DFT results

Task: estimate the TASK on r²SCAN+rVV10 geometries result for a short-circuited Ru(0001)/HfO2(111)/Ru(0001) capacitor with a polar Pca2_1 film (6 cation planes thick, hcp Ru strained to fit the film, abrupt single-domain model, polarization counted from cubic fluorite, with 1/2 H added for each outermost cation at its top interface, at the top electrode) (remark: the same calculation in r2SCAN+rVV10 missed its lab check; includes any change in the interface's bonding).
Answer: change in electron Schottky barrier height on polarization reversal (P away from minus toward the electrode) 0.08 eV

Task: estimate the RPBE on r²SCAN+rVV10 geometries result for the Rh(111)/Pca2_1-Hf0.5Zr0.5O2(111)/Rh(111) junction in short circuit (6 cation planes thick, ordered alloy, fcc Rh strained to fit the film, abrupt single-domain model, polarization counted from cubic fluorite, with 1/2 H added for each outermost cation at its top interface, at the top electrode) (remark: the same calculation in r2SCAN+rVV10 missed its lab check; includes any change in the interface's bonding).
Answer: change in electron Schottky barrier height on polarization reversal (P away from minus toward the electrode) 0.00 eV

Q: What does PBEsol with a finer k-mesh on r²SCAN+rVV10 geometries give for a shorted capacitor of polar (Pca21) Hf0.5Zr0.5O2 (001) between Ru(0001) electrodes (8 cation planes thick, ordered alloy, hcp Ru strained to fit the film, abrupt single-domain model, polarization counted from cubic fluorite) (remark: the same calculation in r2SCAN+rVV10 missed its lab check; the electrode is strained by up to 5.9%; includes any change in the interface's bonding)?
A: The change in electron Schottky barrier height on polarization reversal (P away from minus toward the electrode) is -0.45 eV.

Q: What does PBEsol on r²SCAN+rVV10 geometries give for a ferroelectric Pca2_1 HfO2(001) film sandwiched between W-terminated WN(0001) electrodes under short-circuit conditions (8 cation layers, mismatch taken up by straining the NiAs-type WN, abrupt interfaces, no domain walls, P = 0 taken at cubic fluorite) (remark: the same calculation in r2SCAN+rVV10 missed its lab check; the electrode is strained by up to 6.7%; includes any change in the interface's bonding)?
A: The change in electron Schottky barrier height on polarization reversal (P away from minus toward the electrode) is -0.48 eV.

Q: What does RPBE on r²SCAN+rVV10 geometries give for a ferroelectric Pca2_1 ZrO2(001) film sandwiched between N-terminated TiN(111) electrodes under short-circuit conditions (8 cation monolayers, rocksalt TiN epitaxially strained to the ferroelectric, atomically sharp interfaces, monodomain, P referenced to the Fm-3m fluorite phase) (remark: the same calculation in r2SCAN+rVV10 missed its lab check; an electrode reconstructed; includes any change in the interface's bonding)?
A: The change in electron Schottky barrier height on polarization reversal (P away from minus toward the electrode) is -1.54 eV.

Task: estimate the r²SCAN+rVV10 result for a shorted capacitor of polar (Pca21) ZrO2 (111) between Ru(0001) electrodes (6 cation planes thick, hcp Ru strained to fit the film, abrupt single-domain model, polarization counted from cubic fluorite, with 1/2 O added and 1/2 H added for each outermost cation at its top interface, at the top electrode) (remark: this method missed its lab check; includes any change in the interface's bonding).
Answer: change in electron Schottky barrier height on polarization reversal (P away from minus toward the electrode) -0.33 eV and effective charge-screening length l_eff -0.041 angstrom

Q: What does TASK on r²SCAN+rVV10 geometries give for a wurtzite Al0.67Sc0.33N(0001) film sandwiched between two Mo(110) electrodes under short-circuit boundary conditions (8 cation planes thick, ordered alloy with zigzag chains of the rarer cation, bcc Mo strained to fit the film, single domain, with Si in place of all the outermost cations at its top interface, at the top electrode) (remark: the same calculation in r2SCAN+rVV10 missed its lab check; an interface reacted; includes any change in the interface's bonding)?
A: The change in electron Schottky barrier height on polarization reversal (P away from minus toward the electrode) is -1.28 eV.

Task: estimate the PBEsol on r²SCAN+rVV10 geometries result for the VN/Zn0.67Mg0.33O/VN stack in short circuit ((0001)-oriented wurtzite film, V-terminated (111) electrodes) (thickness: 8 cation planes, alloy ordering: zigzag chains of the minority cation, electrodes: B1 VN strained to the film, domain state: single) (remark: the same calculation in r2SCAN+rVV10 missed its lab check; an electrode reconstructed; an interface reacted; carriers spilled into the film in r2SCAN+rVV10, so barriers and fields reflect a pinned band edge, not the interface; includes any change in the interface's bonding).
Answer: change in electron Schottky barrier height on polarization reversal (P away from minus toward the electrode) -1.34 eV